Computed values

[r²SCAN+rVV10] TaNS [R-3m]: cohesive energy with spin-orbit coupling = 6.51 eV/atom
[DFT-r2SCAN] orthorhombic yttrium tungstate: cohesive energy with spin-orbit coupling = 6.67 eV/atom
[DFT-r2SCAN] aluminium tantalate [C2/m]: cohesive energy with spin-orbit coupling = 6.94 eV/atom
[r²SCAN+rVV10] hafnium tungstate [P-3m1]: cohesive energy with spin-orbit coupling = 6.77 eV/atom
[DFT-r2SCAN] PtSi3P2 [P1]: cohesive energy with spin-orbit coupling = 4.77 eV/atom
[DFT-r2SCAN] lithiotantite (Ta₃LiO₈): cohesive energy with spin-orbit coupling = 6.94 eV/atom
[DFT-r2SCAN] double perovskite tricalcium tungstate: cohesive energy with spin-orbit coupling = 6.14 eV/atom
[DFT-r2SCAN] cubic HfO2 [Fm-3m]: cohesive energy with spin-orbit coupling = 7.62 eV/atom [lab value: HfO2 (monoclinic, P21/c): cohesive energy = 7.81 eV per atom (atomization enthalpy at 298 K, thermochemical cycle)]
[DFT-r2SCAN] VTa₉O₂₅ [I-4]: cohesive energy with spin-orbit coupling = 7.14 eV/atom
[r²SCAN+rVV10] WO₉S₂ [P2₁/c]: cohesive energy with spin-orbit coupling = 4.90 eV/atom
[DFT-r2SCAN] LaTa7O19 [P-6c2]: cohesive energy with spin-orbit coupling = 7.30 eV/atom
[DFT-r2SCAN] ordered Hf₀.₅Zr₀.₅O₂ [Cmmm]: cohesive energy with spin-orbit coupling = 7.55 eV/atom
[DFT-r2SCAN] Pt₂CuS₄ [P2/m]: cohesive energy with spin-orbit coupling = 4.14 eV/atom
[DFT-r2SCAN] HfZr3O8 [I-42m]: cohesive energy with spin-orbit coupling = 7.52 eV/atom
[DFT-r2SCAN] WYN₃ [C2/c]: cohesive energy with spin-orbit coupling = 6.41 eV/atom
[DFT-r2SCAN] triclinic copper(II) tungstate [P-1]: cohesive energy with spin-orbit coupling = 5.60 eV/atom